First-principles data

adsorbate-free Mo (110) facet, surface Mo atom (bonded to 10 Mo, and to Ti and I of the adsorbate; level with the adsorbate-free surface's top heavy atom; one of 2 alike) beside intact adsorbed TiI4, coverage = 0.89/nm2
functional: r2SCAN ΔSCF on r2SCAN+rVV10 geometries
remark: its lab check passed, but had no case like this; partly dissociated, with a bond stretched by over 18%; at best metastable, as a reacted form is lower
binding energy of the Mo 3d5/2 photoemission line (zero at the Fermi level, calibrated using one measured line): 227.49 eV
binding energy offset of the molybdenum 3d5/2 photoemission peak from the substrate's own peak: -0.41 eV
Mo 3d5/2 core-level shift excluding final-state screening, relative to the same line of the substrate: -0.37 eV
final-state (screening) contribution to the Mo 3d5/2 binding energy shift from the substrate line: -0.04 eV